Computed values

| Compound | Symmetry | Case | Theory | Remark | Result |
|---|---|---|---|---|---|
| Zr2Si | I4/mcm | - | DFT-PBEsol | - | density of electronic states g(E) within roughly 0.2 eV on either side of the Fermi level 0.537 states/eV per atom |
| Ti2AgCu | P4mm | - | DFT-PBEsol | - | density of electronic states g(E) within roughly 0.2 eV on either side of the Fermi level 0.583 states/eV per atom; average electron speed at the Fermi level 3.719 10⁵ m/s |
| tetragonal TiNbO₄ | I4̄m2 | - | DFT-PBE | - | density of electronic states g(E) within roughly 0.2 eV on either side of the Fermi level 0.567 states/eV per atom; spin polarization near the Fermi level 58.57 %; largest single-site spin moment (m_max) 0.412 μ_B |
| Na2HgCl3 | P-3m1 | - | WC | - | density of electronic states g(E) within roughly 0.2 eV on either side of the Fermi level 0.667 states/eV per atom |
| tetragonal Ba₂ZrNbO₆ | P4/mmm | -2.4% (100) biaxial strain, out-of-plane dimension fixed | DFT-PBE | - | density of electronic states g(E) within roughly 0.2 eV on either side of the Fermi level 0.196 states/eV per atom |
| W5Mo2 | I4/mmm | +2.4% biaxial strain in the (001) plane | DFT-r2SCAN | - | density of electronic states g(E) within roughly 0.2 eV on either side of the Fermi level 0.480 states/eV per atom |
| orthorhombic CoNiSi₂ | Pmc2₁ | P = 3 GPa | DFT (LDA) | - | density of electronic states g(E) within roughly 0.2 eV on either side of the Fermi level 0.343 states/eV per atom |
| orthorhombic CoNiGeSi | Pmn2₁ | - | DFT-r2SCAN | - | density of electronic states g(E) within roughly 0.2 eV on either side of the Fermi level 0.359 states/eV per atom |
| hexagonal CoCu₃ | P6̄m2 | - | rSCAN | - | density of electronic states g(E) within roughly 0.2 eV on either side of the Fermi level 0.494 states/eV per atom; average electron speed at the Fermi level 5.539 10⁵ m/s; spin polarization near the Fermi level -37.95 %; largest single-site spin moment (m_max) 1.925 μ_B |
| orthorhombic Sr₂Zr₂P₃Cl₃ | Amm2 | P = 2 GPa | DFT-PBE | - | density of electronic states g(E) within roughly 0.2 eV on either side of the Fermi level 0.101 states/eV per atom |
| orthorhombic ThMnSe₃ | Cmcm | - | DFT-PBEsol | not the ground state | density of electronic states g(E) within roughly 0.2 eV on either side of the Fermi level 0.217 states/eV per atom; spin polarization near the Fermi level 29.01 %; largest single-site spin moment (m_max) 4.013 μ_B |
| tetragonal TaWRu₃Co₃ | P4mm | under biaxial strain of +1.5% in the (001) plane | PBEsol+SOC | - | density of electronic states g(E) within roughly 0.2 eV on either side of the Fermi level 0.936 states/eV per atom |